Crystal, System, measured, Functional, Computed Eg [eV]
huanzalaite (magnesium tungstate), under biaxial strain of -0.5% in the (001) plane, "unstrained MgWO4 (wolframite, P2/c): band gap = 4.06 eV (direct, optical absorption)", GW (G0W0@r2SCAN), 5.4